Simulation summary

At the r2SCAN level, tetragonal Cu₃NbV₂ (P4/mmm) (in the unit cell of V₂NbIr₃) shows a density of electronic states g(E) within roughly 0.2 eV on either side of the Fermi level of 1.175 states/eV per atom, a modulus of rigidity (Hill average) of 45.41 GPa, a Young's modulus (Voigt–Reuss–Hill average) of 121.3 GPa, a single-crystal elastic constant C11 of 157.2 GPa, a single-crystal elastic constant C12 of 88.59 GPa and a single-crystal elastic constant C13 of 113.5 GPa.